Computed values

W$_{2}$ErLiO$_{8}$ (space group P2/c, #13)
functional: HSE06
remark: 4f levels left out
computed bandgap energy: 5.10 eV